Calculated properties

| Crystal | System | Functional | Remark | Result |
|---|---|---|---|---|
| HfH(NH2)F adsorbed on Hf/N-terminated HfN(100) | - | rev-vdW-DF2 | - | q_Bader(ads) -0.50 e; adsorption-induced work function change at a coverage of one adsorbate per 1.03 nm² 0.03 eV; highest-frequency harmonic mode of the adsorbate 3414 cm-1 |
| CHCHCCHCH adsorbed on Al-terminated NiAl(100) | - | rev-vdW-DF2 | - | q_Bader(ads) -3.14 e; adsorption-induced work function change at a coverage of one adsorbate per 1.0 nm² -0.43 eV; highest-frequency harmonic mode of the adsorbate 2978 cm-1 |
| CHCHC adsorbed on Al-terminated Ni2Al3(10-11) | - | rev-vdW-DF2 | - | q_Bader(ads) -2.90 e; adsorption-induced work function change at a coverage of one adsorbate per 1.21 nm² 0.17 eV; highest-frequency harmonic mode of the adsorbate 3068 cm-1 |
| atomic H adsorbed on Si-terminated Mo3Si(110) precovered with 8.9 F per nm² | 1.35 nm² cell | rev-vdW-DF2 | the surface itself rearranges | q_Bader(ads) -0.37 e; adsorption-induced work function change -0.06 eV; highest-frequency harmonic mode of the adsorbate 1206 cm-1 |
| MoOCl4 adsorbed on Mo(110) with a precoverage of 5.3 CO nm⁻² | lateral cell area: 1.12 nm² | rev-vdW-DF2 | a pose with a barely broken bond is lower; an adsorbed state may be short-lived; it may split as it lands | q_Bader(ads) -2.01 e; adsorption-induced work function change 0.51 eV; highest-frequency harmonic mode of the adsorbate 470 cm-1 |
| NiCl2_ad on the NiSi(111) facet terminated by both Ni and Si in the presence of 7.8 preadsorbed nickel atoms per nm² | lateral cell area: 1.16 nm² | rev-vdW-DF2 | it may split as it lands | q_Bader(ads) -0.82 e; adsorption-induced work function change 0.38 eV; highest-frequency harmonic mode of the adsorbate 254 cm-1 |
| SiH3(NMe2) adsorbed on β-Si3N4(10-10) with 4.5 NH2 and 4.5 NH per nm² | coverage 0.76 × 10¹⁴ cm⁻², molecular state | r2SCAN+rVV10 | - | total Bader charge summed over the adsorbate atoms, net of nuclear charge 0.00 e; change in vacuum level on adsorption -0.09 eV |
| atomic oxygen bound to Ir(111) in the presence of 1.2 preadsorbed Cp ligands per nm² | lateral cell area: 1.61 nm² | rev-vdW-DF2 | - | q_Bader(ads) -0.80 e; adsorption-induced work function change 0.02 eV; highest-frequency harmonic mode of the adsorbate 487 cm-1 |
| N2H4 adsorbed on Ru(0001) with a precoverage of 9.8 CO nm⁻² | lateral cell area: 1.02 nm² | rev-vdW-DF2 | - | q_Bader(ads) 0.35 e; adsorption-induced work function change -0.72 eV; highest-frequency harmonic mode of the adsorbate 3331 cm-1 |
| atomic N adsorbed on fluorinated anatase TiO2(001), with 4.7 terminal F per nm² | surface coverage 0.78 /nm² | r2SCAN+rVV10 | the real surface's reconstruction is left out; a bond of the surface opens | total Bader charge summed over the adsorbate atoms, net of nuclear charge -0.39 e; change in vacuum level on adsorption -0.06 eV; absolute Hirshfeld spin moment of the adsorbate 0.50 μB |
| SiHCl3 adsorbed on Si-terminated C54-TiSi2(111) precovered with 3.9 (Cp) per nm² | lateral cell area: 1.82 nm² | rev-vdW-DF2 | the layer has a lower arrangement that the search missed | q_Bader(ads) -0.01 e; adsorption-induced work function change 0.16 eV; highest-frequency harmonic mode of the adsorbate 2240 cm-1 |
| AsH3 adsorbed on α-cristobalite SiO2(101) with 4.9 F per nm² | coverage 0.61 per nm², intact | r2SCAN+rVV10 | - | total Bader charge summed over the adsorbate atoms, net of nuclear charge 0.03 e; change in vacuum level on adsorption -0.10 eV |